Simulation summary

According to r2SCAN+rVV10, Ag₂RbS₄Ta (Ama2) has an EFG tensor eigenvalue Vzz for Rb of -2.49 ×10²¹ V/m², an asymmetry parameter η of the Rb EFG tensor of 0.45, an absolute value of eQV_zz/h at the rubidium nucleus of 8.03 MHz, a highest nuclear quadrupole resonance frequency of rubidium of 4.15 MHz, an EFG tensor eigenvalue Vzz for Ta of -4.13 ×10²¹ V/m² and an asymmetry parameter η of the Ta EFG tensor of 0.29.
According to r2SCAN+rVV10, Sc6BiSb5 (C2/m) has a maximum ρλ over the transport axes of 51.1 ×10⁻¹⁶ Ω m².
At the r2SCAN+rVV10 shifted to the HSE06 gap level, AgAuK₂S₂ (C2/m) shows a b-axis refractive index at 589 nm of 2.06, a n (λ = 589 nm, E at 31° to a) of 2.31 and a refractive index n for 589 nm light polarised at 33° to the c axis of 2.50.
According to r2SCAN shifted to the HSE06 gap, LiCmSe₂ (I4₁/amd) has a refractive index extrapolated to infinite wavelength of 2.57, an electronic contribution to the dielectric constant of 6.61, an index of refraction at 589 nm of 2.81, a long-wavelength refractive-index anisotropy of 0.041, an optical birefringence at 589 nm of 0.064 and an E_onset (direct absorption, α = 1/μm) of 2.83 eV.